First-principles data

gas-phase ion-pair formation e⁻ + V(NHMe)4 → V(NHMe)3⁻ + NHMe⁺ (rearranged) + e⁻
functional: B2GP-PLYP-D3(BJ)//ωB97X-D3(BJ)
remark: not checked against measurements
0 K thermochemical limit for the reaction: 9.02 eV

gas-phase dissociative ionization e⁻ + La(NH2)(NMe2)2 → La(NMe2)2 + NH2⁺ + 2 e⁻
functional: ωB97M-V//ωB97X-D3(BJ)
remark: not checked against measurements
0 K thermochemical limit for the reaction: 15.17 eV

THF-loss channel leading to WF6⁻ in gas-phase DEA to WF6·THF, thf: tetrahydrofuran
functional: B2GP-PLYP-D3(BJ)//ωB97X-D3(BJ)
remark: not checked against measurements
0 K thermochemical limit for the reaction: -2.76 eV

the gas-phase dissociative ionization e⁻ + S(NEtMe)2 → S(NEtMe) + NEtMe⁺ (rearranged) + 2 e⁻
functional: PBE0-D3(BJ)//ωB97X-D3(BJ)
remark: not checked against measurements
0 K thermochemical limit for the reaction: 7.19 eV

the gas-phase dissociative ionization e⁻ + Ti(NCO)(NMe2)3 → Ti(NCO)(NMe2)2⁺ + NMe2 + 2 e⁻
functional: PBE0-D3(BJ)//ωB97X-D3(BJ)
remark: not checked against measurements
0 K thermochemical limit for the reaction: 9.66 eV

gas-phase dissociative ionization e⁻ + Ni(OH)(dmamp) → Ni(OH)⁺ + dmamp + 2 e⁻, dmamp: 1-dimethylamino-2-methyl-2-propoxo
functional: PBE0-D3(BJ)//ωB97X-D3(BJ)
remark: not checked against measurements
0 K thermochemical limit for the reaction: 12.63 eV

gas-phase dissociative ionization e⁻ + Ni(MeCp)(OH) → Ni(OH) + MeCp⁺ + 2 e⁻
functional: CCSD(T)//ωB97X-D3(BJ)
remark: not checked against measurements; spin-contaminated; a ground state's spin is unsure
0 K thermochemical limit for the reaction: 11.98 eV

gas-phase ion-pair formation e⁻ + AlCl2(iPr-amd) → AlCl(iPr-amd)⁺ + Cl⁻ + e⁻, iPr-amd: N,N'-diisopropylacetamidinato
functional: ωB97M-V//ωB97X-D3(BJ)
remark: not checked against measurements
0 K thermochemical limit for the reaction: 7.15 eV